First-principles data

With PET-OMAD-S (machine-learned potential), we obtain for cubic ZrOS a Voigt–Reuss–Hill shear modulus of 51.76 GPa, an aggregate Young's modulus Y (VRH) of 137.8 GPa, a C<sub>11</sub> of 199.1 GPa, a C<sub>12</sub> of 105.2 GPa, a C<sub>44</sub> of 55.22 GPa and a Voigt-Reuss-Hill Poisson ratio ν<sub>VRH</sub> of 0.332.